Calculated properties

- SiCl$_{3}$OCH$_{3}$(a) → SiCl$_{2}$OCH$_{3}$(a) + Cl(a) on the Si-terminated (10$\bar{1}$2) face of TaSi$_{2}$: harmonic transition-state theory on rev-vdW-DF2 (remark: this method missed its lab check on barriers) log10 k$_{f}$(200 °C) in s⁻¹ 6.5, log10 k$_{f}$(300 °C) in s⁻¹ 7.6, log10 k$_{f}$(400 °C) in s⁻¹ 8.3, log₁₀(k_−1/s⁻¹), reverse step, per site with θ = 1 for each reacting adsorbate, T = 300 °C -3.4, log10 of the reactive uptake coefficient per gas-surface collision at T = 300 °C -5.3
- the reaction NH3* → NH2* + H* on Ru(0001) precovered with 0.6 cymene per nm², 1.59 nm² cell, cymene: p-cymene: rev-vdW-DF2 (remark: this method missed its lab check on clean surfaces' barriers) forward barrier E$_{a}$,fwd, referenced to the adsorbed reactant 1.27 eV, E$_{a}$,rev (from separately adsorbed products) 1.48 eV
- TiI₄(ads) + AlH₃(ads) → AlH₃I(ads) + TiI₃(ads) on Al-terminated γ-TiAl(110): harmonic transition-state theory on RPBE//rev-vdW-DF2 (remark: a bond is so stretched that an adsorbate may be little more than its pieces; may include the slab's own magnetism; only an estimate, as no saddle converged; further bonds break past the saddle) log₁₀(k_−1/s⁻¹), reverse step, per site with θ = 1 for each reacting adsorbate, T = 300 °C -1.8
- LaAuIn in P-62m, r2SCAN structure: HSE06 + Boltzmann transport with a constant relaxation time (remark: the same calculation in r2SCAN missed its lab check on Hall coefficients for a constant mean free path; so anisotropic that a polycrystal's value can lie far from the mean) ordinary Hall coefficient for B ∥ a and ω$_{cτ}$ ≪ 1 at 295 K (R$_{H}$ < 0 for electrons) 5.23 ×10⁻¹⁰ m³/C, weak-field ordinary Hall constant at 295 K for a c-axis field (positive if hole-like) 25.1 ×10⁻¹⁰ m³/C, ordinary R$_{H}$ at 295 K (low-field limit, directional average, negative if electron-like) 11.9 ×10⁻¹⁰ m³/C
- YRh$_{3}$B$_{2}$ in P6/mmm, r2SCAN lattice parameters and atomic positions: PBEsol + Boltzmann transport with a constant mean free path (remark: the same calculation in r2SCAN missed its lab check; a component's sign depends on the scattering that is assumed; so anisotropic that a polycrystal's value can lie far from the mean) ordinary Hall coefficient for B ∥ a and ω$_{cτ}$ ≪ 1 at 295 K (R$_{H}$ < 0 for electrons) 1.35 ×10⁻¹⁰ m³/C, weak-field ordinary Hall constant at 295 K for a c-axis field (positive if hole-like) -0.155 ×10⁻¹⁰ m³/C, ordinary R$_{H}$ at 295 K (low-field limit, directional average, negative if electron-like) 0.846 ×10⁻¹⁰ m³/C
- In-Zn-O in the amorphous phase (In:Zn at. ratio 1:3), O atom (bonded to 1 In and 3 Zn; 3.24 Å from the defect) at an O vacancy holding one H (charge +1; as H on metal; the missing O was bonded to 2 In and 2 Zn; nearest metals Zn at 1.8 Å, Zn at 2.3 Å, In at 2.5 Å, In at 2.6 Å and Zn at 2.8 Å): DFT (r2SCAN) (remark: not checked against measurements; a learned potential made the glass; without the cell's charged background, about 0.2 eV higher per unit of positive charge; with the core hole its sign may differ) O 1s binding energy shift in the initial-state approximation, relative to the O mean in the pristine film 0.05 eV, O 1s binding energy shift in the initial-state approximation, relative to the same atom without the defect -0.07 eV
- Mo(C$_{2}$H$_{4}$)F$_{5}$(ads) → MoF$_{5}$(ads) + C$_{2}$H$_{4}$(ads) on Mo(110): harmonic transition-state theory on rev-vdW-DF2 (remark: this method missed its lab check on barriers) log10 k$_{f}$(200 °C) in s⁻¹ 12.0, log10 k$_{f}$(300 °C) in s⁻¹ 12.2, log10 k$_{f}$(400 °C) in s⁻¹ 12.3, log₁₀(k_−1/s⁻¹), reverse step, per site with θ = 1 for each reacting adsorbate, T = 300 °C -0.1
- gaseous (tert-butylimido)tris(ethylmethylamido)tantalum (Ta(NtBu)(NEtMe)3), N atom (bonded to C and Ta), isolated gas-phase molecule: HSE06 ΔSCF on r2SCAN+rVV10 geometries (remark: its lab check passed, but lacked some of these elements) N 1s XPS binding energy on the vacuum scale with single-line experimental calibration 401.61 eV, nitrogen 1s core-electron binding energy shift (ΔCEBE) from N bonded to 3 H in gaseous NH$_{3}$ -3.91 eV
- amorphous Si$_{3}$N$_{4}$, surface groups: 4.3 NH$_{2}$/nm² + 4.3 NH/nm², reaction N-H* + RuCp2 → N-Ru(C5H5)* + CpH (RuCp2 = bis(cyclopentadienyl)ruthenium) at a full inhibitor layer of butanal (bound by butanal → C4H8O*; 0.9 per nm²), lateral cell area 1.16 nm², under 10 Pa of gas: transition-state theory on optB88-vdW//r2SCAN+rVV10 (remark: not checked against measurements; its edge-sharing tetrahedra may be unusually reactive; one patch of a glass that a learned potential made; the slab has a lower form; with estimated vibrations) lg(r$_{net}$ / s⁻¹) per site, competing pathways excluded, T = 150 °C -17.2, lg(r$_{net}$ / s⁻¹) per site, competing pathways excluded, T = 250 °C -13.3, lg(r$_{net}$ / s⁻¹) per site, competing pathways excluded, T = 350 °C -11.1
- single gas-phase pair of neutral He and Tc atoms, lowest of the calculated electronic states: scalar-relativistic r2SCAN energy spacing of the two most stable electronic configurations identified at an interatomic distance of 2.6 Å 0.13 eV
- CH$_{3}$CCH adsorbed on the Rh (211) facet: detailed balance with unit sticking on r2SCAN+rVV10//rev-vdW-DF2 (remark: the same calculation in rev-vdW-DF2 missed its lab check on binding energies; the slab's lower magnetic state isn't used) log10(k$_{des}$/s⁻¹) at 200 °C -18.8, log10(k$_{des}$/s⁻¹) at 300 °C -12.5, log10(k$_{des}$/s⁻¹) at 400 °C -8.0
- RhSi in P2$_{1}$3, vacant Rh site: r2SCAN + dilute-defect thermodynamics with r2SCAN vibrations (remark: this method missed its lab check on diffusion in compounds) log10 c$_{eq}$ (per lattice site) at 400 °C, stoichiometric composition -7.9, log10 of the equilibrium defect site fraction (per lattice site) at 400 °C, 0.2 at.% Rh excess -13.2, log10 of the equilibrium defect site fraction (per lattice site) at 400 °C, 0.2 at.% Si excess -2.4
- wurtzite-structure AlN with an overall cation-site Sc fraction of 41.7% and the dopants filling adjacent cation layers along c in turn, fully relaxed Al$_{28}$Sc$_{20}$N$_{48}$ supercell: DFT (r2SCAN) a-axis lattice parameter 3.272 Å, unit-cell edge c 5.175 Å
- O vacancy near the amorphous Al$_{2}$O$_{3}$/β-Ga$_{2}$O$_{3}$($\bar{2}$01) interface, 3.3 Å into the β-Ga2O3 from interface 1, total charge +1, reaction: H in the O vacancy → the vacancy + H on a nearby anion: DFT (r2SCAN) (remark: one path at one site in one model; the products have a lower arrangement; not checked against measurements) reverse barrier 0.33 eV, reaction energy ΔE$_{r}$ (E$_{FS}$ − E$_{IS}$) 2.10 eV
- W in Im$\bar{3}$m, one fluorine atom captured by a single vacancy, relative to the vacancy-free host, F adjacent to 5 W, HF as F source and H$_{2}$ as by-product: r2SCAN+rVV10 on rescaled r2SCAN geometries (remark: not checked against measurements) heat of solution without zero-point correction 5.07 eV, solution energy with zero-point vibrational energy (ZPVE) evaluated at the r2SCAN level 4.99 eV
- anatase TiO2 in I41/amd, Al on Ti's site, charge +1, spin 1, about Cs symmetry, nucleus: O with 3 Ti at 1.91 to 2.00 Å, 2.73 Å from the atom with the most spin, mean of 2 alike: hybrid DFT (HSE06) (remark: a lower, rearranged state exists; the sign means little, as η is near 1) C$_{Q}$(¹⁷O) -1.12 MHz, asymmetry parameter η 0.97
- perovskite LaGaO3, stress-free, space group Pnma, pseudocubic axes a ≤ b ≤ c: DFT (PBEsol) cell length a 3.887 Å, lattice constant b 3.891 Å, cell parameter along the c axis 3.891 Å, volume per formula unit 58.83 Å³
- 4H-SiC, P at the C position paired with N at an interstitial site, 4H, q = 0, C1 defect symmetry: PBEsol at r2SCAN's lattice d(N–C) at the defect 1.419 Å
- gas-phase reaction InHCl2 → InCl2 + H: a collision-limit estimate on ωB97M-V//PBE0-D3(BJ) (remark: not checked against measurements) common logarithm of an upper bound on the high-pressure-limit rate constant in s⁻¹ at 200 °C -15.1, common logarithm of an upper bound on the high-pressure-limit rate constant in s⁻¹ at 300 °C -9.6, common logarithm of an upper bound on the high-pressure-limit rate constant in s⁻¹ at 400 °C -5.7
- gaseous SbHF, name: fluorohydridoantimony: binary-encounter-Bethe (BEB) theory on Hartree-Fock orbitals with an ωB97M-V threshold (remark: not checked against measurements) electron-impact TICS at 10 eV 0.183 Å², electron-impact TICS at 12 eV 0.576 Å², electron-impact TICS at 15 eV 1.31 Å², electron-impact TICS at 20 eV 2.48 Å², electron-impact TICS at 30 eV 4.16 Å², electron-impact TICS at 50 eV 5.33 Å²
- Ga-Zn-O in the amorphous phase (Ga:Zn at. ratio 2:1), O atom (bonded to 2 Ga and 1 Zn; 2.45 Å from the defect) at an O vacancy holding two H (charge 0; as two H on metals; the missing O was bonded to 3 Ga; nearest metals Ga at 1.6 Å, Ga at 2.2 Å, Ga at 3.1 Å, Zn at 3.2 Å and Ga at 3.3 Å): DFT (r2SCAN) (remark: not checked against measurements; a learned potential made the glass; with the core hole its sign may differ) O 1s binding energy shift in the initial-state approximation, relative to the O mean in the pristine film 0.30 eV, O 1s binding energy shift in the initial-state approximation, relative to the same atom without the defect 0.05 eV
- t-ZrO$_{2}$, Fe at an interstitial site: DD-RSH-CAM (remark: a lower state may be missing; this method missed its lab check on levels) full width at half maximum of the emission band at 300 K for hole capture at charge +2 0.72 eV
- single gas-phase pair of neutral Fe and Tc atoms, for the lowest-energy unrestricted determinant found: scalar-relativistic LDA (remark: unlike r2SCAN's) N$_{α}$ − N$_{β}$ at R = 1.3 Å 1, N$_{α}$ − N$_{β}$ at R = 1.6 Å 1, N$_{α}$ − N$_{β}$ at R = 2 Å 5
- single gas-phase pair of neutral Be and Cs atoms, lowest state found, classical two-body scattering using the repulsive portion of V(R), COM collision energy: scalar-relativistic PBE0 (remark: not checked against measurements) MTCS at 100 eV 2.93 Å², MTCS at 300 eV 1.49 Å², MTCS at 1000 eV 0.645 Å², MTCS at 3000 eV 0.261 Å²
- a shorted capacitor of wurtzite GaN (0001) between N-ended NbN(111) electrodes, 8 cation planes thick, rock-salt NbN strained to fit the film, abrupt single-domain model: r2SCAN+rVV10 (remark: not checked against measurements) out-of-plane electric field E$_{z}$ inside the film (negative if antiparallel to P) -2.4 MV/cm
- Te_S point defect in suspended monolayer 1T-HfS$_{2}$: rev-vdW-DF2 (remark: a lower bound, as the guest's own compounds aren't counted; not checked against measurements) E$_{f}$(q = 0), Hf-rich, μ_Te = μ(solid Te) -1.07 eV, E$_{f}$(q = 0), S-rich, μ_Te = μ(solid Te) 1.29 eV
- bare (111) face of platinum, reaction EtOH → C2H5O* + H* (by C-H scission; EtOH = ethanol), 1.07 nm² supercell: r2SCAN+rVV10 (remark: not checked against measurements; its electronic state is in doubt) reaction energy before product desorption, relative to the separated reactants, with the surface annealed -1.23 eV
- H$_{3}$O⁺-assisted cleavage of the Si–N bond of Si(NH$_{2}$)$_{3}$-NHSi(NH$_{2}$)$_{3}$ (a Si3N4 model cluster) by HF in water, extra explicit H2O: 3, etchant: 1 mol/L, preassociated, mechanism: associative: ωB97M-V/SMD//B3LYP-D4 (remark: this method missed its lab check) Gibbs free energy of the third intermediate (adduct) relative to the separated reactants at 25 °C -101.5 kJ mol⁻¹, ΔG(TS4) vs. separated reactants (H transfer, 25 °C) -95.5 kJ mol⁻¹, ΔG for forming the fourth intermediate, an adduct, from the isolated reactants at 25 °C -127.2 kJ mol⁻¹, ΔG‡ of TS5 measured from the separated reactants (H-transfer step, 25 °C) -121.0 kJ mol⁻¹, ΔG(INT5, adduct) at 25 °C relative to separated reactants -164.6 kJ mol⁻¹, relative Gibbs energy of adduct IM6 at 25 °C (separated reactants = 0) -123.5 kJ mol⁻¹
- α-quartz SiO$_{2}$ in P3$_{2}$21, N at the O position paired with F at an interstitial site, charge +1, spin 1/2, about C1 symmetry, nucleus: N with 1 F at 1.33 Å and 2 Si at 1.84 to 1.85 Å, part of the defect and with the most spin: r2SCAN on HSE06 geometries (remark: in a test radical the isotropic part was over 25% off the all-electron value) ¹⁴N isotropic hyperfine coupling constant 58.6 MHz, nitrogen-14 anisotropic hyperfine parameter (A∥ − a)/2 42.1 MHz
- normal Si-Si bond near the interface between Si(001) and Si$_{4}$O$_{5}$N$_{2}$, 1.0 Å into Si from interface 1, site bonded to 1 O and 3 Si: DFT (r2SCAN) (remark: one site in one model; one charge is only metastable; the same calculation in HSE06 missed its lab check) E(+2/0) − E$_{V}$, with E$_{V}$ of Si -0.81 eV
- gaseous MoMe5⁻, triplet, anion of: pentamethylmolybdenum: B2GP-PLYP-D3(BJ)//ωB97X-D3(BJ) (remark: the singlet is spin-contaminated, so the true gap is probably about twice this) E$_{el}$(S = 0) − E$_{el}$(S = 1) 0.43 eV
- dissociation of gaseous WF$_{4}$(NH$_{2}$) into WF$_{4}$ and NH$_{2}$: B2GP-PLYP-D3(BJ)//ωB97X-D3(BJ) (remark: not checked against measurements) ΔE$_{diss}$(0 K) 3.66 eV